Computed values

amorphous oxide with a metal composition of In:Ga:Zn = 3:1:1, Zn atom (bonded to 4 O; 2.72 Å from the defect) at an O vacancy holding two H (charge 0; as two H on metals; the missing O was bonded to 2 In and 1 Ga; nearest metals In at 1.8 Å, Ga at 2.0 Å, In at 2.9 Å, Zn at 3.1 Å and In at 3.3 Å) by HSE06 on r2SCAN geometries (remark: such values missed their lab check; a learned potential made the glass; includes a lasting rearrangement of the glass) → quadrupole coupling C_Q of ⁶⁷Zn 19.5 MHz
amorphous In-Ga-Zn oxide (In:Ga:Zn = 1:3:6), Zn atom (bonded to 4 O at 1.90 to 2.08 Å), defect-free, quenched sample 5 by r²SCAN (remark: such values missed their lab check; a learned potential made the glass) → quadrupole coupling C_Q of ⁶⁷Zn -22.7 MHz, field-gradient asymmetry η 0.83
amorphous oxide of In and Zn in the atomic ratio 5:1, Zn atom (bonded to 4 O; to 5 O without the defect; 2.09 Å from the defect) at an O vacancy (charge 0; the missing O was bonded to 3 In and 1 Zn; nearest metals In at 2.1 Å, Zn at 2.1 Å, In at 2.1 Å, In at 2.4 Å and In at 3.8 Å) by LAK on r2SCAN geometries (remark: such values missed their lab check; a learned potential made the glass; it may ionize in a larger cell) → quadrupole coupling C_Q of ⁶⁷Zn 13.2 MHz
amorphous oxide of In and Zn in the atomic ratio 2:1, Zn atom (bonded to 4 O; 3.67 Å from the defect) at an O vacancy holding two H (charge 0; as two H on metals; the missing O was bonded to 3 In and 1 Zn; nearest metals In at 2.0 Å, In at 2.1 Å, In at 2.4 Å, Zn at 2.7 Å and In at 3.3 Å) by LAK on r2SCAN geometries (remark: such values missed their lab check; a learned potential made the glass) → quadrupole coupling C_Q of ⁶⁷Zn 24.2 MHz
amorphous oxide of In and Zn in the atomic ratio 1:5, Zn atom (bonded to 4 O at 1.92 to 2.03 Å), melt-quench model no. 4, without defects by r²SCAN (remark: such values missed their lab check; a learned potential made the glass) → quadrupole coupling C_Q of ⁶⁷Zn 13.4 MHz, field-gradient asymmetry η 0.26
amorphous oxide with a metal composition of In:Ga:Zn = 1:2:1, Zn atom (bonded to 4 O; 3.78 Å from the defect) at an O vacancy holding one H (charge +1; as H on metal; the missing O was bonded to 2 In, 1 Ga and 1 Zn; nearest metals Zn at 2.0 Å, In at 2.2 Å, In at 2.3 Å, Ga at 2.5 Å and In at 3.3 Å) by r²SCAN (remark: such values missed their lab check; a learned potential made the glass) → quadrupole coupling C_Q of ⁶⁷Zn 15.3 MHz, field-gradient asymmetry η 0.88
amorphous oxide with a metal composition of In:Ga:Zn = 1:1:2, Zn atom (bonded to 3 O and 1 H; to 4 O without the defect; 1.87 Å from the defect) at an O vacancy holding one H (charge +1; as H on metal; the missing O was bonded to 2 Ga and 1 Zn; nearest metals Ga at 1.7 Å, Zn at 2.1 Å, Ga at 2.4 Å, Zn at 3.5 Å and Zn at 3.6 Å) by LAK on r2SCAN geometries (remark: such values missed their lab check; a learned potential made the glass) → quadrupole coupling C_Q of ⁶⁷Zn 22.1 MHz
amorphous oxide with a metal composition of In:Ga:Zn = 4:1:1, Zn atom (bonded to 4 O; 3.94 Å from the defect) at an O vacancy (charge 0; the missing O was bonded to 2 In and 1 Ga; nearest metals Ga at 1.6 Å, In at 1.8 Å, In at 2.5 Å, In at 3.3 Å and In at 3.5 Å) by r²SCAN (remark: such values missed their lab check; a learned potential made the glass) → quadrupole coupling C_Q of ⁶⁷Zn 8.6 MHz, field-gradient asymmetry η 0.83
amorphous oxide of Ga and Zn in the atomic ratio 1:1, Zn atom (bonded to 5 O; to 4 O without the defect; 3.97 Å from the defect) at an O vacancy (charge +2; the missing O was bonded to 2 Ga and 1 Zn; nearest metals Ga at 2.0 Å, Ga at 2.1 Å, Zn at 2.5 Å, Ga at 3.3 Å and Ga at 3.4 Å) by r²SCAN (remark: such values missed their lab check; a learned potential made the glass) → quadrupole coupling C_Q of ⁶⁷Zn -25.9 MHz, field-gradient asymmetry η 0.52
amorphous oxide of Ga and Zn in the atomic ratio 1:2, Zn atom (bonded to 4 O; 3.90 Å from the defect) at an O vacancy holding two H (charge 0; as two H on metals; the missing O was bonded to 1 Ga and 3 Zn; nearest metals Ga at 1.7 Å, Zn at 2.2 Å, Zn at 2.4 Å, Zn at 2.5 Å and Zn at 3.3 Å) by LAK on r2SCAN geometries (remark: such values missed their lab check; a learned potential made the glass; includes a lasting rearrangement of the glass) → quadrupole coupling C_Q of ⁶⁷Zn 16.1 MHz
amorphous oxide with a metal composition of In:Ga:Zn = 2:1:3, Zn atom (bonded to 4 O at 2.03 to 2.14 Å), melt-quench model no. 4, without defects by HSE06 on r2SCAN geometries (remark: such values missed their lab check; a learned potential made the glass) → quadrupole coupling C_Q of ⁶⁷Zn 22.7 MHz
amorphous oxide of Ga and Zn in the atomic ratio 5:1, Zn atom (neighbours O at 1.93, 1.95 and 1.97 Å; H at 1.64 Å; nearest metal Ga at 2.92 Å; 1.64 Å from the defect) at an O vacancy with one H 2.2 Å away (charge -1; as H on metal; the missing O was bonded to 2 Ga and 1 Zn; the metals nearest to the vacant site are Ga at 1.4 Å, Ga at 1.6 Å, Zn at 2.4 Å, Ga at 2.7 Å and Zn at 3.1 Å) by HSE06 on r2SCAN geometries (remark: such values missed their lab check; a learned potential made the glass; metals trap two of the electrons) → quadrupole coupling C_Q of ⁶⁷Zn -14.1 MHz, field-gradient asymmetry η 0.55
amorphous oxide with a metal composition of In:Ga:Zn = 1:1:4, Zn atom (bonded to 4 O; to 5 O without the defect; 2.67 Å from the defect) at interstitial H (charge -1; as a hydroxyl; nearest metals Zn at 2.5 Å, Zn at 2.7 Å, Zn at 2.8 Å, Zn at 2.8 Å and Ga at 3.0 Å) by LAK on r2SCAN geometries (remark: such values missed their lab check; a learned potential made the glass; metals trap two of the electrons, and in HSE06 such forms are almost never as stable as charge +1) → quadrupole coupling C_Q of ⁶⁷Zn -26.4 MHz
amorphous oxide of In and Zn in the atomic ratio 1:3, Zn atom (bonded to 4 O; 2.75 Å from the defect) at an O vacancy holding one H (charge -1; as H on metal; the missing O was bonded to 3 In and 1 Zn; nearest metals In at 1.6 Å, In at 2.0 Å, Zn at 2.3 Å, In at 2.7 Å and In at 3.6 Å) by HSE06 on r2SCAN geometries (remark: such values missed their lab check; a learned potential made the glass; it may ionize in a larger cell; metals trap two of the electrons, and in HSE06 such forms are almost never as stable as charge +1) → quadrupole coupling C_Q of ⁶⁷Zn 32.2 MHz
amorphous InGaZnO4 cooled from the melt at 3 K/ps, Zn atom (bonded to 3 O and 1 H; to 4 O without the defect; 1.79 Å from the defect) at an O vacancy holding one H (charge +1; as H on metal; the missing O was bonded to 1 In, 1 Ga and 1 Zn; nearest metals Ga at 1.9 Å, Zn at 1.9 Å, In at 2.2 Å, Ga at 3.5 Å and Ga at 3.5 Å) by r²SCAN (remark: such values missed their lab check; a learned potential made the glass) → quadrupole coupling C_Q of ⁶⁷Zn 18.7 MHz, field-gradient asymmetry η 0.69
amorphous oxide of In and Zn in the atomic ratio 1:2, Zn atom (neighbours O at 1.93, 1.96, 1.97 and 2.05 Å; nearest metal Zn at 3.08 Å; 2.43 Å from the defect) at interstitial H (charge +1; as a hydroxyl; nearest metals Zn at 2.4 Å, Zn at 2.5 Å, Zn at 2.6 Å, Zn at 2.7 Å and In at 2.7 Å) by LAK on r2SCAN geometries (remark: such values missed their lab check; a learned potential made the glass) → quadrupole coupling C_Q of ⁶⁷Zn 15.1 MHz, field-gradient asymmetry η 0.34